compound	symmetry	case	method	remark	direct non-radiative multiphonon capture cross-section for holes at room temperature, defect initially in charge state +1 [cm²]
4H-SiC	No. 186	(Hᵢ + Cl_C) complex, on the quasi-cubic site of C, net spin 0 μB at charge +2 and 1 μB at charge +1	r2SCAN + one-dimensional multiphonon theory with HSE06 coupling	depends on the cell's size; other routes probably dominate; such values missed their lab check badly, and real capture can be far faster	3.7e-23